First-principles data

C16H12N2 (P21/c) by r2SCAN+rVV10 shifted to the HSE06 gap => theoretical onset–gap separation (E_onset − E_gap) 0.00 eV, photon energy at which the direct absorption coefficient reaches 10 μm⁻¹ 2.96 eV, direct contribution to the absorption coefficient at 589 nm 0.00 per μm, limiting efficiency of a 0.5-micrometre-thick solar cell based on the direct absorption spectrum 5.2 %
Li2NiMn2TiO8 (C2/m) by r2SCAN+U shifted to the HSE06 gap => theoretical onset–gap separation (E_onset − E_gap) 0.63 eV, photon energy at which the direct absorption coefficient reaches 10 μm⁻¹ 3.68 eV, direct contribution to the absorption coefficient at 589 nm 0.00 per μm, limiting efficiency of a 0.5-micrometre-thick solar cell based on the direct absorption spectrum 3.5 %